Computed values

TM predicts that MgAuBiTe3 in P21/m, monoclinic has a density of states within about 0.4 eV of the Fermi level of 0.226 states/eV per atom.

r2SCAN meta-GGA predicts that Ni2PtAg5 in Cmmm, orthorhombic has a mean distance from Ni to its 12 nearest neighbours of 2.789 Å.

DFT (PBEsol) gives the (11-20) face of Mo4C3 in R3m, rhombohedral (slab thickness = 7.5 Å) a work function of 4.36 eV.

DFT (PBEsol) predicts that RuPdAl2 in Cmmm, orthorhombic has a volume of 13.6 Å³/atom.

PBEsol+DMFT gives Rh5Ni4 in I4/mmm a largest lasting moment of a d shell in the paramagnet of 0.237 μB, a largest instantaneous moment of a d shell of 1.291 μB and a mass enhancement of the quasiparticles of 1.561.

MACE-MPA-0 (machine-learned potential) predicts that a Zr(Sc) center in ScPtNiSn in F-43m, cubic (substitution level 1/8) has a substitution energy of 0.40 eV.

PBEsol+DMFT predicts that Ti4Fe3Pd in P4/mmm, tetragonal has a largest lasting moment of a d shell in the paramagnet of 0.472 μB and a largest instantaneous moment of a d shell of 1.794 μB.

HSE06 hybrid DFT gives a neutral Sb vacancy (site 1 of 2) in Al3As2Sb in Pm (48-atom cell, from the pure elements) a defect formation energy of 3.46 eV.

vdW-DF2 gives a V(Cu)^0 center in Ba2Cu2CoO2S2 in I4/mmm, tetragonal (36-atom supercell) a density of states within about 0.4 eV of the Fermi level of 0.575 states/eV per atom, a net spin moment of the cell of 9.423 μB and a largest spin moment on one atom of 1.968 μB.

HSE12s predicts that the (0 0 1) face of GeTe2 in C2/c, monoclinic (slab thickness = 14.4 Å) has a calculated smallest direct gap of 1.149 eV.

DFT (PBEsol) gives Zn2Al3 in P-3m1, trigonal a density of states within about 0.4 eV of the Fermi level of 0.367 states/eV per atom.

HISS gives a neutral Sc vacancy (next to 4 Cu and 4 Zn) in Sc3Cu2Zn in P-3m1 (36-atom cell) a density of states within about 0.4 eV of the Fermi level of 0.544 states/eV per atom.

SevenNet-l3i5 (machine-learned potential) gives a neutral Ni vacancy (next to 4 Cu and 8 Ni) in Ni3Cu in Cmmm (32-atom cell, Ni-rich) a defect formation energy of 1.16 eV.

DFT-LDA predicts that the (0 1 0) face of Ta5Ru in Cmmm, orthorhombic (slab thickness = 13.7 Å) has a density of states within about 0.2 eV of the Fermi level of 0.889 states/eV per atom.

HISS gives the (0 1 0) face of W3Mo2Ni in Amm2, orthorhombic (slab thickness = 9.7 Å) a work function of 4.15 eV.

DFT (PBEsol) gives CaMgLa2 in P4/mmm, tetragonal an energy of formation of 0.01 eV/atom.